First-principles data

Formula & Space group & System & Theory & Average volume per atom [Å^3/atom] \\
\hline
Ga4P3As & Amm2 & at 3 GPa & GFN1-xTB (tight binding) & 21.9 \\
Ba$_{3}$HgMnO$_{6}$ & R-3c, #167 & - & PBE+U & 16.3 \\
SnGe$_{5}$C$_{2}$ & P3m1, #156 & - & GFN1-xTB (tight binding) & 20.1 \\
HgZnSe$_{2}$ & R3m, #160 & - & PBE+D3(BJ)+U & 25.7 \\